First-principles data

[r²SCAN+rVV10] pseudomorphic Fe overlayer on Os(0001), 2-monolayer film: vacuum level relative to the Fermi level = 4.44 eV, d_min(first layer–Os_sub) = 2.61 Å, net atomic charge from Bader analysis, per first-layer atom = 0.23 e, magnitude of the Hirshfeld spin population N↑ − N↓ per atom in the top layer = 3.02 μ_B, εd − EF (top layer) = -1.31 eV
[r²SCAN+rVV10] Cl on Se's site beside Cl on Se's site in the same plane in free-standing monolayer 2H-WSe2 (remark: such values missed their lab check): charge-state transition level (+/2+) referenced to the VBM = 0.18 eV, charge-state transition level (+/2+) under the CBM = 1.52 eV, absolute (+2/+1) transition level (vacuum level = 0) = -5.16 eV, charge-state transition level (0/+) referenced to the VBM = 0.91 eV, charge-state transition level (0/+) under the CBM = 0.79 eV, absolute (+1/0) transition level (vacuum level = 0) = -4.44 eV
[r²SCAN with semicore states] amorphous multicomponent oxide with In, Ga and Zn cations in a mole ratio of 2:2:1, O atom (bonded to 2 In and 1 Ga at 1.86 to 2.16 Å), sample 2, generated by quenching, no defect introduced (remark: such values missed their lab check; a learned potential made the glass): nuclear quadrupole coupling constant C_Q of ¹⁷O = 4.44 MHz
[HSE06 on r²SCAN geometries] amorphous SiO2 (densified) containing one interstitial Mg atom, charge state q = +2, electron chemical potential at midgap, average over the cells' most stable sites (remark: not checked against measurements; the glass is a bond-switching model): solution energy referenced to the isolated Mg atom = -2.43 eV
[r²SCAN] Rh(P) Σ11 (113)/[1-10] symmetric tilt grain boundary, fcc Rh host with P at the boundary, Γ = 1/0.84 atoms/nm² (remark: this method missed its lab check): lowest segregation energy, referenced to a substitutional site in bulk Rh (negative values favour segregation) = -0.78 eV
[HSE06 + a hydrogenic model with r²SCAN's band mass] α-GeSe (space group Pnma), La on Ge's site (remark: less sure for a partly filled d or f shell; this method missed its lab check): charge-state transition level (0/+) referenced to the VBM = 1.36 eV, charge-state transition level (0/+) under the CBM = 0.01 eV
[r²SCAN] Ta (tantalum) (space group Im-3m), stretched equally in all directions within (111), thickness unconstrained (remark: past the first instability in r2SCAN): lowest phonon frequency at 8% biaxial strain (small-supercell wavevectors, translational modes excluded, negative if imaginary) = -1.29 THz, lowest phonon frequency at 12% biaxial strain (small-supercell wavevectors, translational modes excluded, negative if imaginary) = -2.30 THz, lowest phonon frequency at 20% biaxial strain (small-supercell wavevectors, translational modes excluded, negative if imaginary) = -2.49 THz
[DFT-LDA] wurtzite-structure Ga0.75Sc0.25N with 33.3% of its cation sites occupied by Al, zero stress, one Ga20Al16Sc12N48 SQS supercell, coherent switching path through the planar layered-hexagonal structure (remark: the same calculation in r2SCAN+rVV10 missed its lab check; real films switch at far lower fields): forward intrinsic coercive field (maximum-slope estimate from the switching path) = 20.5 MV/cm, backward intrinsic coercive field (maximum-slope estimate from the switching path) = 20.1 MV/cm
[transition-state theory on HSE06-D3(BJ)//r²SCAN+rVV10] clean Si(001)-(2×1) surface with Ge as the topmost atomic layer, reaction SiH2Cl2(g) → SiHCl2* + H* (dissociative adsorption) at the two atoms of one dimer (bare Ge and bare Ge), in-plane supercell area 2.36 nm² (remark: r2SCAN+rVV10 missed its lab check on barriers): lg(k/s⁻¹), adsorbed state → TS, at 800 °C = 9.2, lg(k/s⁻¹), adsorbed state → TS, at 1000 °C = 9.6
[r²SCAN+rVV10] bare Ru(0001), band of the rock of CH3 bonded to Si (mixed with the rock of CH3 bonded to Ru and Si; one mode per cell) at the reacting site before the step Cl* + SiMe3* → SiMe3Cl (earlier: SiMe3Cl dissociates at its bond to Cl), 1.0 nm² cell: relative contribution of the named vibration to the band = 64 %
[HSE06-D3(BJ)//r²SCAN+rVV10] amorphous TiO2 surface bearing 4.1 OH groups per nm², reaction [C4H9S]* + TiCl4 → Cl* + [C4H9S]TiCl3 at a full inhibitor layer of butanethiol (bound by BuSH + OH* → C4H9S* + H2O; 2.7 per nm²), in-plane cell area 1.46 nm² (remark: not checked against measurements; in the adsorbed product the ligand only bridges to the surface; one patch of a glass that a learned potential made): ΔEr for forming the adsorbed products from the non-interacting reactants = -1.30 eV
[r²SCAN-D4/SMD//B3LYP-D4] aqueous Si–Si hydrolysis of the silicon model cluster Si(SiH3)2(OH)–SiH3, model with 4 extra explicit waters, reacting associatively in pure water (remark: this method missed its lab check; in ωB97M-V/SMD it lies below a neighboring minimum, so is no barrier from that side): TS2 free energy referenced to the free reactants (H-transfer step, T = 25 °C) = 86.2 kJ mol⁻¹, free energy of TS4 (2 hydrogen transfers) relative to the isolated reactants at 25 °C = 75.1 kJ mol⁻¹
[harmonic transition-state theory on r²SCAN+rVV10//rev-vdW-DF2] bond scission of adsorbed CO2 that gives CO* and O* on platinum (111) (remark: the same calculation in rev-vdW-DF2 missed its lab check on barriers): log10(k1/s⁻¹), forward step, T = 200 °C = 0.8, log10(k1/s⁻¹), forward step, T = 300 °C = 2.5, log10(k1/s⁻¹), forward step, T = 400 °C = 3.7, base-10 logarithm of the per-site reverse rate constant in s⁻¹ at 300 °C and unit coverages = 3.0, log₁₀ of the surface reaction probability per collision from the gas phase at 300 °C = -9.2
[r²SCAN on r²SCAN+rVV10 geometries] NH-terminated TiN(111) (1 ML of NH on the sites of the next N layer), adsorbed product of the step N-H* + MoO2Cl2 → N-MoO2Cl* + HCl, adsorbate coverage of 1.08 per nm² (remark: an idealized termination; the product may have lower forms): post-adsorption work function φ = 4.25 eV
[PBEsol + Boltzmann transport with a constant mean free path] Cr3Si-type triniobium aluminide, r2SCAN-relaxed structure (remark: not checked against measurements; the lattice has imaginary phonons at 295 K in one or more functionals): relative resistivity change in a transverse magnetic field (orbital effect, averaged over three axes, B times mean free path of 100 T nm) = 4.8 %, relative resistivity change in a transverse magnetic field (orbital effect, averaged over three axes, B times mean free path of 1000 T nm) = 88 %, longitudinal orbital magnetoresistance Δρ/ρ at Bℓ = 100 T nm, averaged over three axes = 1.8 %, longitudinal orbital magnetoresistance Δρ/ρ at Bℓ = 1000 T nm, averaged over three axes = 18 %
[PBEsol on rescaled r²SCAN geometries] AlPt (space group P2_13), freestanding 0.98 nm (100) film, thickness 8 atomic layers, two mixed Al/Pt surfaces, each cut 0.92 Å above the underlying Al/Pt layer (remark: not checked against measurements): per-atom excess energy E_exc vs. bulk (0 K) = 0.306 eV per atom, energy relative to bulk, normalised to the nominal surface area (T = 0 K) = 1.66 J m⁻²
[LAK on r²SCAN geometries] amorphous multicomponent oxide with In, Ga and Zn cations in a mole ratio of 1:4:1, Zn atom (bonded to 4 O and 1 H; to 4 O without the defect; 1.77 Å from the defect) at an O vacancy holding two H (charge 0; as two H on metals; the missing O was bonded to 3 Ga; nearest metals Ga at 1.8 Å, Ga at 2.0 Å, Ga at 2.4 Å, Ga at 2.8 Å and Zn at 3.2 Å) (remark: such values missed their lab check; a learned potential made the glass): ⁶⁷Zn quadrupolar coupling constant C_Q = 15.3 MHz
[r²SCAN+rVV10] perovskite phase of CaZrO3, coherently strained (110) film, biaxial ε∥ = 0%, P-1 symmetry (remark: not checked against measurements): O weight at the valence band maximum (VBM) = 0.96, zirconium character of the conduction-band-edge states = 0.86, oxygen character of the conduction-band-edge states = 0.08, calcium character of the conduction-band-edge states = 0.07
[HSE06-D3//r²SCAN+rVV10] AlCl3 adsorbed on fluorinated bixbyite Y2O3(111), with 3.1 bridging F per nm², coverage 0.52 per nm², intact (remark: not checked against measurements; counts from the monomer, though the vapour can be largely dimers): E_slab+ads − E_slab − E_ads,free = -3.81 eV
[DD-PBE0 on HSE06 geometries] beta-Si3N4 (space group P63/m), C on Si's site, charge +1, spin 1/2, about Cs symmetry, nucleus: Si with 4 N at 1.72 to 1.73 Å, 1.72 Å from the atom with the most spin: Voronoi spin population of the atom = 0.011 electrons
[r²SCAN-D4/SMD//B3LYP-D4] process Si(NH2)4 + H2O → NH3 + Si(OH)(NH2)3 in the aqueous phase, undissociated species, c = 1 mol/L, pure H2O as implicit solvent only (remark: checked against only a few measurements): G(products) − G(reactants) at 25 °C = -53.6 kJ mol⁻¹
[r²SCAN with HSE06 band edges] β-Ga2O3 (space group C2/m), W on Ga's site, on the 4i site with 6 O neighbours at a mean 2.00 Å (remark: spin-orbit coupling matters here, and is left out; less sure for a partly filled d or f shell; the host's gap may be too narrow): charge-state transition level (+/2+) referenced to the VBM = 3.00 eV, charge-state transition level (+/2+) under the CBM = 1.20 eV, charge-state transition level (0/+) referenced to the VBM = 4.00 eV, charge-state transition level (0/+) under the CBM = 0.20 eV
[binary-encounter-Bethe (BEB) theory on Hartree-Fock orbitals with an ωB97M-V threshold] gaseous Sn(O2CH)2, name: bis(formato)tin (remark: not checked against measurements): electron-impact TICS at 10 eV = 0.0380 Å², electron-impact TICS at 12 eV = 0.355 Å², electron-impact TICS at 15 eV = 1.16 Å², electron-impact TICS at 20 eV = 3.15 Å², electron-impact TICS at 30 eV = 6.88 Å², electron-impact TICS at 50 eV = 10.4 Å²
[r²SCAN] one hydrogen atom at an oxygen vacancy site in amorphous InGaZnO4 with a low density of 5.53 g/cm³ (remark: a learned potential made the glass; not checked against measurements): site-to-site standard deviation of the lowest H hopping barrier, metal-to-metal hops, q = +1 = 0.79 eV, site-to-site spread (SD) of the lowest single-jump barrier, metal-site H to OH, q = +1 = 0.21 eV